When Ge on Ga's site next to Li on Ga's site in wurtzite GaN [P63mc] (charge 0, spin 1/2, about Cs symmetry, nucleus: Ga with 4 N at 1.93 to 1.95 Å, 1.94 Å from the atom with the most spin) is calculated with PBEsol on HSE06 geometries (remark: the isotropic part lacks core polarization), the Fermi contact term for ⁶⁹Ga is -68.9 MHz and the axial hyperfine coupling constant b of ⁶⁹Ga (with A∥ = a + 2b) is -1.70 MHz.